Q: What does PBEsol+DMFT give for TiCrMo2C2N2 in P-3m1 (2 + 2 superlattice)?
A: The long-time d-shell moment in the paramagnet (maximum over sites) is 0.192 Bohr magnetons, the maximum short-time (τ = 0) d-shell moment is 1.883 Bohr magnetons and the quasiparticle mass enhancement is 1.190.

Task: estimate the PBEsol+DMFT result for PdPtFe₂Ge₂ in P4mm, no. 99.
Answer: long-time d-shell moment in the paramagnet (maximum over sites) 1.674 Bohr magnetons, maximum short-time (τ = 0) d-shell moment 2.226 Bohr magnetons and quasiparticle mass enhancement 3.798

Q: What does PBEsol+DMFT give for TiNbCu4Al2 in P4/mmm (1 + 1 superlattice)?
A: The long-time d-shell moment in the paramagnet (maximum over sites) is 0.479 Bohr magnetons, the maximum short-time (τ = 0) d-shell moment is 1.765 Bohr magnetons and the quasiparticle mass enhancement is 1.323.

Q: What does PBEsol+DMFT give for Ni₃Nb in P6₃/mmc, no. 194?
A: The long-time d-shell moment in the paramagnet (maximum over sites) is 0.086 Bohr magnetons, the maximum short-time (τ = 0) d-shell moment is 1.748 Bohr magnetons and the quasiparticle mass enhancement is 1.263.

Q: What does PBEsol+DMFT give for Bi₂SnNi in P3m1, no. 156?
A: The long-time d-shell moment in the paramagnet (maximum over sites) is 0.112 Bohr magnetons, the maximum short-time (τ = 0) d-shell moment is 0.972 Bohr magnetons and the quasiparticle mass enhancement is 1.278.

Q: What does PBEsol+DMFT give for NiCoPdMoGe₂ in P4mm, no. 99 (2:2 superlattice)?
A: The long-time d-shell moment in the paramagnet (maximum over sites) is 0.265 Bohr magnetons, the maximum short-time (τ = 0) d-shell moment is 1.816 Bohr magnetons and the quasiparticle mass enhancement is 1.351.

Q: What does PBEsol+DMFT give for Zn₄RhCoMn₂ in P4/mmm, no. 123 (1:1 superlattice)?
A: The long-time d-shell moment in the paramagnet (maximum over sites) is 3.428 Bohr magnetons and the maximum short-time (τ = 0) d-shell moment is 3.573 Bohr magnetons.

Q: What does PBEsol+DMFT give for FeCrSiGe in P4/mmm, no. 123 (2:2 superlattice)?
A: The long-time d-shell moment in the paramagnet (maximum over sites) is 1.989 Bohr magnetons and the maximum short-time (τ = 0) d-shell moment is 2.662 Bohr magnetons.

Task: estimate the PBEsol+DMFT result for Mo₂Ta in Fd-3m, no. 227.
Answer: long-time d-shell moment in the paramagnet (maximum over sites) 0.074 Bohr magnetons, maximum short-time (τ = 0) d-shell moment 1.747 Bohr magnetons and quasiparticle mass enhancement 1.066

Q: What does PBEsol+DMFT give for A15 Mo3Si in Pm-3n?
A: The long-time d-shell moment in the paramagnet (maximum over sites) is 0.042 Bohr magnetons, the maximum short-time (τ = 0) d-shell moment is 1.738 Bohr magnetons and the quasiparticle mass enhancement is 1.093.

Task: estimate the PBEsol+DMFT result for CoZn₃ in I4/mmm, no. 139.
Answer: long-time d-shell moment in the paramagnet (maximum over sites) 0.378 Bohr magnetons, maximum short-time (τ = 0) d-shell moment 1.329 Bohr magnetons and quasiparticle mass enhancement 1.611

Task: estimate the PBEsol+DMFT result for Ir₃Cr in Pm-3m, no. 221.
Answer: long-time d-shell moment in the paramagnet (maximum over sites) 0.995 Bohr magnetons, maximum short-time (τ = 0) d-shell moment 2.252 Bohr magnetons and quasiparticle mass enhancement 1.690

Q: What does PBEsol+DMFT give for GaAlCo₄Fe₂ in P4/mmm, no. 123 (1:1 superlattice)?
A: The long-time d-shell moment in the paramagnet (maximum over sites) is 2.592 Bohr magnetons and the maximum short-time (τ = 0) d-shell moment is 2.795 Bohr magnetons.

Task: estimate the PBEsol+DMFT result for PbRuNbLi in F-43m, no. 216.
Answer: long-time d-shell moment in the paramagnet (maximum over sites) 0.016 Bohr magnetons and maximum short-time (τ = 0) d-shell moment 1.727 Bohr magnetons

Task: estimate the PBEsol+DMFT result for Fe₃Si in Pm-3n, no. 223.
Answer: long-time d-shell moment in the paramagnet (maximum over sites) 1.175 Bohr magnetons, maximum short-time (τ = 0) d-shell moment 2.046 Bohr magnetons and quasiparticle mass enhancement 2.745

Q: What does PBEsol+DMFT give for GaInZnCu₄Mn in P4/mmm, no. 123 (1:1 superlattice)?
A: The long-time d-shell moment in the paramagnet (maximum over sites) is 3.277 Bohr magnetons and the maximum short-time (τ = 0) d-shell moment is 3.462 Bohr magnetons.

Task: estimate the PBEsol+DMFT result for TiS₂ in P6₃/mmc, no. 194.
Answer: long-time d-shell moment in the paramagnet (maximum over sites) 0.043 Bohr magnetons, maximum short-time (τ = 0) d-shell moment 1.453 Bohr magnetons and quasiparticle mass enhancement 1.060

Q: What does PBEsol+DMFT give for CoMoTaTi in Imm2, no. 44?
A: The long-time d-shell moment in the paramagnet (maximum over sites) is 0.358 Bohr magnetons, the maximum short-time (τ = 0) d-shell moment is 1.727 Bohr magnetons and the quasiparticle mass enhancement is 1.327.

Task: estimate the PBEsol+DMFT result for RhAl2 in Fm-3m.
Answer: long-time d-shell moment in the paramagnet (maximum over sites) 0.000 Bohr magnetons, maximum short-time (τ = 0) d-shell moment 1.062 Bohr magnetons and quasiparticle mass enhancement 1.028

Q: What does PBEsol+DMFT give for β-V₂N?
A: The long-time d-shell moment in the paramagnet (maximum over sites) is 0.137 Bohr magnetons, the maximum short-time (τ = 0) d-shell moment is 1.806 Bohr magnetons and the quasiparticle mass enhancement is 1.300.

Task: estimate the PBEsol+DMFT result for PdNiNb in Pmmm, no. 47 (1:1 superlattice).
Answer: long-time d-shell moment in the paramagnet (maximum over sites) 0.143 Bohr magnetons, maximum short-time (τ = 0) d-shell moment 1.758 Bohr magnetons and quasiparticle mass enhancement 1.281

Q: What does PBEsol+DMFT give for Co4NiPt in Pmn21 (2 + 2 superlattice)?
A: The long-time d-shell moment in the paramagnet (maximum over sites) is 0.938 Bohr magnetons, the maximum short-time (τ = 0) d-shell moment is 1.672 Bohr magnetons and the quasiparticle mass enhancement is 2.369.

Q: What does PBEsol+DMFT give for VB in Pnma, no. 62?
A: The long-time d-shell moment in the paramagnet (maximum over sites) is 0.078 Bohr magnetons, the maximum short-time (τ = 0) d-shell moment is 1.764 Bohr magnetons and the quasiparticle mass enhancement is 1.180.

Task: estimate the PBEsol+DMFT result for MoTe₂F in R-3m, no. 166.
Answer: long-time d-shell moment in the paramagnet (maximum over sites) 0.175 Bohr magnetons, maximum short-time (τ = 0) d-shell moment 1.833 Bohr magnetons and quasiparticle mass enhancement 1.113